{"formula": "orthorhombic ordered Hg0.5Zn0.5Te", "sg": "Pmn2_1", "xc": "r2SCAN+rVV10 and r2SCAN", "remark": "signs depend on the cell's orientation", "piezoelectric tensor component e15 [C m⁻²]": 0.07, "piezoelectric tensor component e24 [C m⁻²]": 0.09, "piezoelectric tensor component e31 [C m⁻²]": 0.10, "piezoelectric tensor component e32 [C m⁻²]": 0.06, "piezoelectric tensor component e33 [C m⁻²]": -0.01}